hexagonal SrAgAu [P6̄m2, no. 187]
functional: DFT (r2SCAN)
reflectance (450 nm): 64 %
reflectance (550 nm): 60 %
reflectance (633 nm): 53 %
reflectance (650 nm): 52 %

orthorhombic europium(II) hydride [Pnma, no. 62]
functional: DFT (r2SCAN)
site moments (Eu): 6.60 μB